Calculated properties

gaseous SbS⁻, triplet, anion of: antimony monosulfide by ωB97X-D3(BJ) -> Sb-S distance 2.281 Å